Computed values

| compound | system | theory | remark | mean travel of the anions relative to the cations [Å] | effective charge of an anion over its travel [e] |
|---|---|---|---|---|---|
| polar Pca2₁ ZrO2 with cation-site fractions of 3.12% Al and 3.12% V | stress-free, one quasi-random Zr30AlVO64 cell, uniform polarization reversal with the polar and spacer layers swapping roles | r2SCAN+rVV10 | - | 0.488 | -1.96 |
| wurtzite AlN with 16.7% Mg and 16.7% Ti on the cation sublattice | (0001) film at +1% biaxial strain, one quasi-random Al32Mg8Ti8N48 cell, uniform polarization reversal through the layered hexagonal structure | r2SCAN+rVV10 | - | 1.079 | -3.05 |
| polar orthorhombic (Pca21) ZrO2 with La on 6.25% of the cation sites and compensating vacancies on 1.56% of the O sites | (001) film at -3% biaxial strain, one quasi-random Zr30La2O63 cell, uniform polarization reversal with the polar and spacer layers swapping roles | r2SCAN+rVV10 | - | 0.593 | -2.07 |
| ZrO2:Sn (Pca2₁, Sn on 6.25% of cation sites) | (001) film at +2% biaxial strain, one quasi-random Zr30Sn2O64 cell, uniform polarization reversal with the polar and spacer layers swapping roles | r2SCAN+rVV10 | - | 0.482 | -1.87 |
| V,N-codoped polar orthorhombic ZrO2 (Pca2₁) with V on 12.5% of cation sites and N on 6.25% of anion sites | stress-free, one quasi-random Zr28V4O60N4 cell, uniform polarization reversal through the tetragonal structure | r2SCAN+rVV10 | the polar phase is strongly distorted; a more distorted form of the stress-free polar phase is lower | 0.403 | -1.96 |
| HfO2:Ce (Pca2₁, Ce on 12.5% of cation sites) | (001) film at 0% biaxial strain, one quasi-random Hf28Ce4O64 cell, uniform polarization reversal with oxygen crossing the cation planes, through Pbcm | r2SCAN+rVV10 | - | 0.741 | -2.05 |
| wurtzite AlN with Mg on 4.17% of the cation sites and Ge on 4.17% of the cation sites | stress-free, one quasi-random Al44Mg2Ge2N48 cell, uniform polarization reversal through the layered hexagonal structure | r2SCAN+rVV10 | - | 1.183 | -2.97 |
| wurtzite GaN with Zn on 8.33% of the cation sites and Si on 8.33% of the cation sites | (0001) film at -2% biaxial strain, one quasi-random Ga40Zn4Si4N48 cell, uniform polarization reversal through the layered hexagonal structure | r2SCAN+rVV10 | - | 1.341 | -2.91 |
| polar orthorhombic (Pca21) Hf0.5Zr0.5O2 with Ca on 6.25% of the cation sites and compensating vacancies on 3.12% of the O sites | (111) film at 0% biaxial strain, one quasi-random Hf15Zr15Ca2O62 cell, uniform polarization reversal with the polar and spacer layers swapping roles | r2SCAN+rVV10 | - | 0.497 | -1.97 |
| polar Pca2₁ Hf0.5Zr0.5O2 with cation-site fractions of 6.25% Sc and 3.12% W | stress-free, one quasi-random Zr15Hf14Sc2WO64 cell, uniform polarization reversal with oxygen crossing the cation planes, through Pbcm | r2SCAN+rVV10 | - | 0.697 | -2.03 |
| anion-substituted WZ Al0.75Sc0.25N ([As] = 4.17% of anions) | stress-free, one quasi-random Al36Sc12N46As2 cell, uniform polarization reversal through the layered hexagonal structure | r2SCAN+rVV10 | - | 1.084 | -2.98 |
| polar orthorhombic HfO2 (space group 29) with cation-site Gd at 6.25% and compensating O vacancies on 1.56% of the O sublattice | (111) film at +3% biaxial strain, one quasi-random Hf30Gd2O63 cell, uniform polarization reversal with oxygen crossing the cation planes, through Pbcm | r2SCAN+rVV10 | - | 0.800 | -2.04 |
| indium-doped wurtzite GaN (16.7% of cation sites) | (0001) film at -2% biaxial strain, one quasi-random Ga40In8N48 cell, uniform polarization reversal through the layered hexagonal structure | r2SCAN+rVV10 | - | 1.367 | -2.91 |
| HfO2:Ti (Pca2₁, Ti on 12.5% of cation sites) | (001) film at 0% biaxial strain, one quasi-random Hf28Ti4O64 cell, uniform polarization reversal with oxygen crossing the cation planes, through Pbcm | r2SCAN+rVV10 | - | 0.696 | -2.04 |
| calcium-doped wurtzite ZnO (16.7% of cation sites) | stress-free, one quasi-random Zn40Ca8O48 cell, uniform polarization reversal through the layered hexagonal structure | r2SCAN+rVV10 | - | 1.164 | -2.02 |
| polar Pca2₁ Hf0.5Zr0.5O2 with cation-site fractions of 3.12% Ga and 3.12% P | stress-free, one quasi-random Hf15Zr15GaPO64 cell, uniform polarization reversal with oxygen crossing the cation planes, through Pbcm | r2SCAN+rVV10 | - | 0.787 | -2.05 |
| Pca2₁ ZrO2 | (101) film at -3% biaxial strain, uniform polarization reversal through the tetragonal structure | r2SCAN+rVV10 | - | 0.624 | -1.99 |
| wurtzite Al0.67Sc0.33N with Zn on 2.08% of the cation sites and Si on 2.08% of the cation sites | stress-free, one quasi-random Al30Sc16SiZnN48 cell, uniform polarization reversal through the layered hexagonal structure | r2SCAN+rVV10 | - | 1.059 | -3.02 |
| Hf0.5Zr0.5O2:Ce (Pca2₁, Ce on 12.5% of cation sites) | (111) film at -2% biaxial strain, one quasi-random Hf14Zr14Ce4O64 cell, uniform polarization reversal with the polar and spacer layers swapping roles | r2SCAN+rVV10 | - | 0.534 | -1.95 |
| polar orthorhombic (Pca21) ZrO2 with Al on 3.12% of the cation sites and H on 1.56% of the anion sites | stress-free, one quasi-random Zr31AlO63H cell, uniform polarization reversal with oxygen crossing the cation planes, through Pbcm | r2SCAN+rVV10 | - | 0.721 | -2.03 |
| wurtzite AlN with 12.5% Be and 12.5% Ge on the cation sublattice | stress-free, one quasi-random Al36Be6Ge6N48 cell, uniform polarization reversal through the layered hexagonal structure | r2SCAN+rVV10 | - | 1.179 | -2.98 |
| polar Pca2₁ Hf0.5Zr0.5O2 with cation-site fractions of 3.12% Zn and 3.12% W | stress-free, one quasi-random Hf15Zr15ZnWO64 cell, uniform polarization reversal through the tetragonal structure | r2SCAN+rVV10 | the tetragonal structure is no minimum here, so the path may pass by others | 0.563 | -1.97 |
| polar orthorhombic ZrO2 (space group 29) with cation-site Zn at 3.12% and compensating O vacancies on 1.56% of the O sublattice | (001) film at -2% biaxial strain, one quasi-random Zr31ZnO63 cell, uniform polarization reversal through the tetragonal structure | r2SCAN+rVV10 | - | 0.572 | -2.04 |